Calculated properties

When intermetallic Fe$_{5}$Pt$_{4}$Pd (No. 10) is calculated with DFT (PBEsol), the lowest optical phonon at the zone centre (negative if imaginary) is 59.96 cm⁻¹.

We ran PET-MAD-S 1.6 (machine-learned potential) on indium bismuth telluride (In$_{3}$BiTe) (No. 11) (remark: doubtful: it relaxed to a cell whose proportions differ from the given one's by over 8%) and found that its lowest optical phonon at the zone centre (negative if imaginary) is 17.68 cm⁻¹.

When intermetallic Ba$_{4}$PdAu (No. 15) is calculated with DFT (PBEsol), the lowest optical phonon at the zone centre (negative if imaginary) is 25.64 cm⁻¹.

When ScCoFeGe2 (I-4m2) is calculated with DFT (PBEsol), the lowest optical phonon at the zone centre (negative if imaginary) is 140.8 cm⁻¹.

When CoPd4Ni3 (P3m1) is calculated with r2SCAN meta-GGA, the lowest optical phonon at the zone centre (negative if imaginary) is 38.57 cm⁻¹.

We ran PET-OMAD-S (machine-learned potential) on intermetallic Sc$_{2}$AuGa$_{3}$ (No. 156) and found that its lowest optical phonon at the zone centre (negative if imaginary) is 95.79 cm⁻¹.

When yttrium rhodium silicide (Y$_{2}$RhSi$_{2}$) (No. 127) is calculated with PET-MAD-S 1.6 (machine-learned potential), the lowest optical phonon at the zone centre (negative if imaginary) is 73.70 cm⁻¹.

We ran SevenNet-l3i5 (machine-learned potential) on Co2ZnSi (P4/mmm) and found that its lowest optical phonon at the zone centre (negative if imaginary) is 135.6 cm⁻¹.